Calculated properties

A surface Ni atom (bonded to H and 4 Si, and to Al of the adsorbate; 0.1 Å above the adsorbate-free surface's top heavy atom) beside reacted AlH3(NMe3) (split into C3H11AlN (on Ni and Si) and H (on Si)) on clean (010) face of orthorhombic NiSi (Pnma, shortest axis b) (θ = 0.89 nm⁻²) was studied in r2SCAN ΔSCF on r2SCAN+rVV10 geometries (remark: its lab check passed, but had no case like this; the thin slab distorts; the surface is metastable, as it has a lower form; its calibration, in a metal, may not carry over; other products may be lower), where its E_B(Ni 2p3/2) (E_F = 0, calibrated to one experimental line) equals 853.57 eV.
Within r2SCAN ΔSCF on r2SCAN+rVV10 geometries, a surface Ni atom (bonded to 6 Al and 4 Ni, and to C of the adsorbate; level with the adsorbate-free surface's top heavy atom) beside reacted Cr(CO)6 (split into C5CrO5 (on Al and Ni) and CO (on Ni)) on bare, unpassivated (110) NiAl (θ = 1.08 nm⁻²) (remark: its lab check passed, but had no case like this; other products may be lower) is found to have an E_B(Ni 2p3/2) (E_F = 0, calibrated to one experimental line) of 853.82 eV, a ΔBE(Ni 2p3/2) vs. the substrate peak of 0.95 eV, an initial-state contribution to the Ni 2p3/2 core-level shift relative to the substrate peak of 0.96 eV and a relaxation contribution to the Ni 2p3/2 chemical shift with respect to the substrate peak of -0.01 eV.
Within PBEsol ΔSCF on r2SCAN+rVV10 geometries, adsorbate-free Ni(100) (remark: its calibration, in a metal, may not carry over) is found to have a bulk Ni 2p3/2 BE (interior line, vs. E_F, calibrated to one measured peak) of 852.10 eV.